DFT results

Task: estimate the GGA-PBEsol result for Mg:Hf$_{0.5}$Zr$_{0.5}$O$_2$ in the antipolar Pbca phase, 3.12 cation% Mg, with compensating V_O on 1.56% of O sites (ε$_{xx}$ = ε$_{yy}$ = 0% referred to the polar phase's (111) plane, this phase's own lowest-energy orientation, one SQS realization, Zr$_{16}$Hf$_{15}$MgO$_{63}$) (remark: not checked against measurements).
Answer: smallest of the three pseudocubic lattice parameters 5.018 Å, length of the middle pseudocubic axis 5.068 Å and pseudocubic long-axis length 5.238 Å

Q: What does GGA-PBEsol give for tetragonal P42/nmc Hf$_{0.5}$Zr$_{0.5}$O$_2$ with Mg substituting 6.25% of the cation sites and charge-compensating vacancies on 3.12% of the O sites (ε$_{xx}$ = ε$_{yy}$ = +2% referred to the polar phase's (111) plane, this phase's own lowest-energy orientation, one SQS realization, Hf$_{15}$Zr$_{15}$Mg$_2$O$_{62}$) (remark: not checked against measurements; the tetragonal cell is distorted, and is tetragonal only on average)?
A: The smallest of the three pseudocubic lattice parameters is 5.087 Å, the length of the middle pseudocubic axis is 5.093 Å and the pseudocubic long-axis length is 5.177 Å.

Task: estimate the r²SCAN result for t-phase (P42/nmc) ZrO$_2$ with Ge dopants on 6.25% of cation sites filling adjacent cation planes in turn, planes normal to c in the polar phase (Zr$_{30}$Ge$_2$O$_{64}$ cell at its equilibrium lattice parameters) (remark: not checked against measurements).
Answer: smallest of the three pseudocubic lattice parameters 5.076 Å, length of the middle pseudocubic axis 5.084 Å and pseudocubic long-axis length 5.223 Å

Task: estimate the GGA-PBEsol result for tetragonal P42/nmc ZrO$_2$ with Mg substituting 6.25% of the cation sites and charge-compensating vacancies on 3.12% of the O sites (ε$_{xx}$ = ε$_{yy}$ = +2% referred to the polar phase's (111) plane, this phase's own lowest-energy orientation, one SQS realization, Zr$_{30}$Mg$_2$O$_{62}$) (remark: not checked against measurements; the tetragonal cell is distorted, and is tetragonal only on average).
Answer: smallest of the three pseudocubic lattice parameters 5.101 Å, length of the middle pseudocubic axis 5.107 Å and pseudocubic long-axis length 5.192 Å